DFT results

## Gd-doped tetragonal (P42/nmc) HfO2 with Gd on 6.25% of cation sites and compensating vacancies on 1.56% of O sites, in-plane cell vectors of the polar phase's (001) plane scaled by -2% biaxial strain, own orientation of lowest energy, one special quasi-random Hf30Gd2O63 cell
r²SCAN+rVV10 results
remark: this method missed its lab check
energy relative to the polar o-phase (Pca2_1) film: 34.5 meV per formula unit

## orthorhombic antipolar polymorph of ZrO2 with Pbca symmetry, film constrained in plane to the (101) net of the polar phase, biaxially strained by +2%, in its own energetically favored orientation
r²SCAN+rVV10 results
remark: not checked against measurements
energy relative to the polar o-phase (Pca2_1) film: -4.9 meV per formula unit

## ZrO2:Er (6.25 cat%) in the monoclinic P21/c phase with compensating V_O on 1.56% of sites, in-plane cell vectors of the polar phase's (001) plane scaled by -2% biaxial strain, own orientation of lowest energy, one special quasi-random Zr30Er2O63 cell
r²SCAN results
remark: not checked against measurements
energy relative to the polar o-phase (Pca2_1) film: -28.0 meV per formula unit

## Ba-doped tetragonal (P42/nmc) ZrO2 with Ba on 6.25% of cation sites and compensating vacancies on 3.12% of O sites, in-plane cell vectors of the polar phase's (001) plane scaled by -2% biaxial strain, own orientation of lowest energy, one special quasi-random Zr30Ba2O62 cell
r²SCAN results
remark: the same calculation in r2SCAN+rVV10 missed its lab check; the tetragonal cell is distorted, and is tetragonal only on average
energy relative to the polar o-phase (Pca2_1) film: -5.1 meV per formula unit

## antipolar orthorhombic (Pbca) HfO2 doped with 6.25 cat.% Sc, charge-compensated by oxygen vacancies on 1.56% of the O sites, in-plane cell vectors of the polar phase's (111) plane scaled by +2% biaxial strain, own orientation of lowest energy, one special quasi-random Hf30Sc2O63 cell
LDA results
remark: not checked against measurements
energy relative to the polar o-phase (Pca2_1) film: -2.4 meV per formula unit

## Ti-doped m-ZrO2 (P21/c), 12.5 cat% Ti, in-plane cell vectors of the polar phase's (111) plane scaled by 0% biaxial strain, own orientation of lowest energy, one special quasi-random Zr28Ti4O64 cell
LDA results
remark: not checked against measurements; the monoclinic phase is strongly distorted
energy relative to the polar o-phase (Pca2_1) film: 38.6 meV per formula unit

## polar orthorhombic (Pca21) ZrO2 with Ga on 6.25% of the cation sites and compensating vacancies on 1.56% of the O sites, clamped to the polar phase's (001) plane at -1% biaxial strain, in its own lowest orientation, one quasi-random Zr30Ga2O63 cell
r²SCAN results
remark: not checked against measurements
energy relative to the polar o-phase (Pca2_1) film: 0.0 meV per formula unit

## Hf0.5Zr0.5O2 (polar orthorhombic Pca2₁) doped with Ba on 3.12% of the cation sublattice and charge-balanced by vacancies on 1.56% of O sites, in-plane cell vectors of the polar phase's (111) plane scaled by +1% biaxial strain, own orientation of lowest energy, one special quasi-random Zr16Hf15BaO63 cell
GGA-PBEsol results
remark: not checked against measurements
energy relative to the polar o-phase (Pca2_1) film: 0.0 meV per formula unit

## antipolar orthorhombic (Pbca) HfO2 with Sn on 6.25% of the cation sites, clamped to the polar phase's (111) plane at 0% biaxial strain, in its own lowest orientation, one quasi-random Hf30Sn2O64 cell
r²SCAN results
remark: not checked against measurements
energy relative to the polar o-phase (Pca2_1) film: -12.8 meV per formula unit

## antipolar o-HfO2 (Pbca) with 6.25% of cation sites occupied by Y and 6.25% by Ta, in-plane cell vectors of the polar phase's (001) plane scaled by -2% biaxial strain, own orientation of lowest energy, one special quasi-random Hf28Y2Ta2O64 cell
LDA results
remark: not checked against measurements
energy relative to the polar o-phase (Pca2_1) film: -48.8 meV per formula unit

## tetragonal (P42/nmc) Hf0.5Zr0.5O2 with Sc on 12.5% of the cation sites and compensating vacancies on 3.12% of the O sites, clamped to the polar phase's (111) plane at 0% biaxial strain, in its own lowest orientation, one quasi-random Hf14Zr14Sc4O62 cell
r²SCAN results
remark: the same calculation in r2SCAN+rVV10 missed its lab check
energy relative to the polar o-phase (Pca2_1) film: 11.7 meV per formula unit

## HfO2 with the monoclinic P21/c structure and dual cation substitution by La (6.25%) and Ta (6.25%), in-plane cell vectors of the polar phase's (001) plane scaled by +2% biaxial strain, own orientation of lowest energy, one special quasi-random Hf28La2Ta2O64 cell
r²SCAN results
remark: not checked against measurements
energy relative to the polar o-phase (Pca2_1) film: -72.9 meV per formula unit

## HfO2 (polar orthorhombic Pca2₁) doped with Er on 6.25% of the cation sublattice and charge-balanced by vacancies on 1.56% of O sites, in-plane cell vectors of the polar phase's (001) plane scaled by -2% biaxial strain, own orientation of lowest energy, one special quasi-random Hf30Er2O63 cell
HSE06 on r²SCAN+rVV10 geometries results
remark: not checked against measurements
energy relative to the polar o-phase (Pca2_1) film: -34.7 meV per formula unit

## tetragonal (P42/nmc) HfO2 with Y on 6.25% of the cation sites and compensating vacancies on 1.56% of the O sites, clamped to the polar phase's (111) plane at +2% biaxial strain, in its own lowest orientation, one quasi-random Hf30Y2O63 cell
LDA results
remark: the same calculation in r2SCAN+rVV10 missed its lab check; the tetragonal cell is distorted, and is tetragonal only on average
energy relative to the polar o-phase (Pca2_1) film: 4.5 meV per formula unit

## tetragonal Hf0.5Zr0.5O2 (P42/nmc), in-plane cell vectors of the polar phase's (011) plane scaled by -1% biaxial strain, own orientation of lowest energy, one special quasi-random Hf16Zr16O64 cell
r²SCAN results
remark: the same calculation in r2SCAN+rVV10 missed its lab check
energy relative to the polar o-phase (Pca2_1) film: 52.8 meV per formula unit

## antipolar orthorhombic (Pbca) Hf0.5Zr0.5O2 with Sr on 3.12% of the cation sites and compensating vacancies on 1.56% of the O sites, clamped to the polar phase's (001) plane at 0% biaxial strain, in its own lowest orientation, one quasi-random Zr16Hf15SrO63 cell
r²SCAN+rVV10 results
remark: not checked against measurements
energy relative to the polar o-phase (Pca2_1) film: -15.0 meV per formula unit

## antipolar orthorhombic (Pbca) ZrO2 with Sn on 6.25% of the cation sites, clamped to the polar phase's (111) plane at +2% biaxial strain, in its own lowest orientation, one quasi-random Zr30Sn2O64 cell
r²SCAN results
remark: not checked against measurements
energy relative to the polar o-phase (Pca2_1) film: 16.2 meV per formula unit

## Hf0.5Zr0.5O2 (polar orthorhombic Pca2₁) doped with Gd on 6.25% of the cation sublattice and charge-balanced by vacancies on 1.56% of O sites, in-plane cell vectors of the polar phase's (001) plane scaled by +2% biaxial strain, own orientation of lowest energy, one special quasi-random Hf15Zr15Gd2O63 cell
HSE06 on r²SCAN+rVV10 geometries results
remark: not checked against measurements
energy relative to the polar o-phase (Pca2_1) film: -13.2 meV per formula unit

## Hf0.5Zr0.5O2 (polar orthorhombic Pca2₁) doped with Y on 12.5% of the cation sublattice and charge-balanced by vacancies on 3.12% of O sites, in-plane cell vectors of the polar phase's (111) plane scaled by 0% biaxial strain, own orientation of lowest energy, one special quasi-random Hf14Zr14Y4O62 cell
HSE06 on r²SCAN+rVV10 geometries results
remark: not checked against measurements
energy relative to the polar o-phase (Pca2_1) film: 0.0 meV per formula unit

## ZrO2:Y (12.5 cat%) in the monoclinic P21/c phase with compensating V_O on 3.12% of sites, in-plane cell vectors of the polar phase's (001) plane scaled by +2% biaxial strain, own orientation of lowest energy, one special quasi-random Zr28Y4O62 cell
LDA results
remark: not checked against measurements; a more distorted form of the stress-free polar phase is lower
energy relative to the polar o-phase (Pca2_1) film: -62.1 meV per formula unit

## antipolar orthorhombic (Pbca) HfO2 with uncompensated vacancies on 3.12% of the O sites, clamped to the polar phase's (001) plane at +2% biaxial strain, in its own lowest orientation, Hf32O62 cell
r²SCAN results
remark: not checked against measurements
energy relative to the polar o-phase (Pca2_1) film: -18.2 meV per formula unit

## non-polar Pbcn phase of HfO2 with 6.25% of the cations replaced by In and 1.56% of the O sites vacant for charge compensation, in-plane cell vectors of the polar phase's (001) plane scaled by -2% biaxial strain, own orientation of lowest energy, one special quasi-random Hf30In2O63 cell
r²SCAN+rVV10 results
remark: not checked against measurements
energy relative to the polar o-phase (Pca2_1) film: 42.4 meV per formula unit

## Ba-doped tetragonal (P42/nmc) Hf0.5Zr0.5O2 with Ba on 6.25% of cation sites and compensating vacancies on 3.12% of O sites, in-plane cell vectors of the polar phase's (111) plane scaled by -2% biaxial strain, own orientation of lowest energy, one special quasi-random Hf15Zr15Ba2O62 cell
r²SCAN results
remark: the same calculation in r2SCAN+rVV10 missed its lab check; the tetragonal cell is distorted, and is tetragonal only on average
energy relative to the polar o-phase (Pca2_1) film: -24.8 meV per formula unit

## Be-doped tetragonal (P42/nmc) Hf0.5Zr0.5O2 with Be on 3.12% of cation sites and compensating vacancies on 1.56% of O sites, in-plane cell vectors of the polar phase's (001) plane scaled by +2% biaxial strain, own orientation of lowest energy, one special quasi-random Zr16Hf15BeO63 cell
HSE06 on r²SCAN+rVV10 geometries results
remark: the same calculation in r2SCAN+rVV10 missed its lab check; the tetragonal cell is distorted, and is tetragonal only on average
energy relative to the polar o-phase (Pca2_1) film: 16.4 meV per formula unit

## ZrO2:Gd (12.5 cat%) in the monoclinic P21/c phase with compensating V_O on 3.12% of sites, in-plane cell vectors of the polar phase's (111) plane scaled by +2% biaxial strain, own orientation of lowest energy, one special quasi-random Zr28Gd4O62 cell
r²SCAN+rVV10 results
remark: not checked against measurements; the polar phase is strongly distorted; a more distorted form of the stress-free polar phase is lower
energy relative to the polar o-phase (Pca2_1) film: -7.7 meV per formula unit

## Hf0.5Zr0.5O2 (polar orthorhombic Pca2₁) doped with Lu on 6.25% of the cation sublattice and charge-balanced by vacancies on 1.56% of O sites, in-plane cell vectors of the polar phase's (111) plane scaled by +2% biaxial strain, own orientation of lowest energy, one special quasi-random Hf15Zr15Lu2O63 cell
r²SCAN+rVV10 results
remark: not checked against measurements
energy relative to the polar o-phase (Pca2_1) film: 0.0 meV per formula unit

## tetragonal (P42/nmc) HfO2 with La on 6.25% of the cation sites and compensating vacancies on 1.56% of the O sites, clamped to the polar phase's (111) plane at -3% biaxial strain, in its own lowest orientation, one quasi-random Hf30La2O63 cell
LDA results
remark: the same calculation in r2SCAN+rVV10 missed its lab check; the tetragonal cell is distorted, and is tetragonal only on average
energy relative to the polar o-phase (Pca2_1) film: -22.5 meV per formula unit

## antipolar o-ZrO2 (Pbca) with 6.25% of cation sites occupied by La and 6.25% by Ta, in-plane cell vectors of the polar phase's (001) plane scaled by -2% biaxial strain, own orientation of lowest energy, one special quasi-random Zr28La2Ta2O64 cell
HSE06 on r²SCAN+rVV10 geometries results
remark: not checked against measurements
energy relative to the polar o-phase (Pca2_1) film: -32.5 meV per formula unit

## polar orthorhombic (Pca21) ZrO2 with Al on 12.5% of the cation sites and compensating vacancies on 3.12% of the O sites, clamped to the polar phase's (111) plane at 0% biaxial strain, in its own lowest orientation, one quasi-random Zr28Al4O62 cell
r²SCAN+rVV10 results
remark: not checked against measurements; the polar phase is strongly distorted; the best-oriented polar phase is strongly distorted
energy relative to the polar o-phase (Pca2_1) film: 0.0 meV per formula unit

## antipolar orthorhombic (Pbca) Hf0.5Zr0.5O2 with Er on 6.25% of the cation sites and compensating vacancies on 1.56% of the O sites, clamped to the polar phase's (001) plane at +2% biaxial strain, in its own lowest orientation, one quasi-random Hf15Zr15Er2O63 cell
LDA results
remark: not checked against measurements
energy relative to the polar o-phase (Pca2_1) film: -24.1 meV per formula unit

## HfO2:Ba (6.25 cat%) in the monoclinic P21/c phase with compensating V_O on 3.12% of sites, in-plane cell vectors of the polar phase's (111) plane scaled by -2% biaxial strain, own orientation of lowest energy, one special quasi-random Hf30Ba2O62 cell
GGA-PBEsol results
remark: not checked against measurements; the monoclinic phase is strongly distorted
energy relative to the polar o-phase (Pca2_1) film: -1.3 meV per formula unit

## antipolar orthorhombic (Pbca) HfO2 with Ti on 12.5% of the cation sites, clamped to the polar phase's (001) plane at 0% biaxial strain, in its own lowest orientation, one quasi-random Hf28Ti4O64 cell
r²SCAN+rVV10 results
remark: not checked against measurements
energy relative to the polar o-phase (Pca2_1) film: -12.5 meV per formula unit